DFT results

monoclinic Mo3 O14 P2 Sr1 in P2$_1$/m, (100) surface, Sr termination above O, from the bulk band edges; HSE; ionization energy 4.68 eV
La2MgCo in C2/m, (100) surface, ending in Mg over La; r²SCAN; work function 3.53 eV
orthorhombic Au1 Rb1 Se3 U1 in Cmcm, (011) surface, Au termination above Se, from the bulk band edges; r2SCAN+rVV10; electron affinity 4.35 eV
tetragonal silver indium telluride in I$\bar{4}$2d, Te$_\text{In}$; r2SCAN+rVV10 with HSE06 band edges; zero phonon line (electron capture at charge +1) 0.64 eV; relaxation energy (electron capture at charge +1) 0.65 eV; mean phonon energy (electron capture at charge +1) 11 meV; lower bound on the Huang Rhys factor (electron capture at charge +1) 56.7; classical barrier to nonradiative capture (electron capture at charge +1) 0.00 eV
Heusler Co$_2$MnSi in Fm$\bar{3}$m, V$_\text{Si}^{0}$, μ_Si at the Si-rich limit; r²SCAN (remark: ends as Co on Si's site beside a vacancy of Co); formation energy 3.43 eV
tetragonal La5 O1 Si3 in I4/mcm, (100) surface, 2 La termination above Si; r²SCAN; outer atoms move out from slab middle (La) -0.13 Å
cubic Cd3 Mg1 O4 in P$\bar{4}$3m, Tm$_\text{Cd}$, growth conditions most conducive to defect formation; r2SCAN with HSE06 band edges; formation energy with Fermi level in mid gap -0.98 eV
SrTa2O6 in Pnma, (100) surface, ending in 2 O over Sr, from the bulk band edges; r²SCAN; electron affinity 3.09 eV